HSE06 run on tetragonal YC2, Cl dopant on a C site (ClC), 1 in 16 finished: near-Fermi-level density of states (DOS, window half-width ≈ 0.4 eV) = 0.203 states/eV per atom
HSE06 run on Hf11WO3 [P-1], middle pair finished: near-Fermi-level density of states (DOS, window half-width ≈ 0.4 eV) = 0.420 states/eV per atom